First-principles data

r2SCAN with a full core hole gives an O atom (neighbours Ga at 1.88 Å (which has 4 O), Ga at 2.01 Å (5 O), Zn at 2.08 Å (5 O), In at 2.19 Å (6 O)) in amorphous InGaZnO4 (defect-free, quenched sample 6, 1 eV broadening, energy scale calibrated to ZnO's measured peak) (remark: such values missed their lab check; a learned potential made the glass) a photon energy at which the O K-edge absorption cross section first reaches 0.25 Mb of 532.54 eV, a centre of gravity of the oxygen K-edge X-ray absorption spectrum over 528–548 eV of 538.96 eV, an O K-edge XAS peak position (1st of 2 peaks) of 534.1 eV and an O K-edge photoabsorption peak location (no. 2 of 2) of 539.0 eV.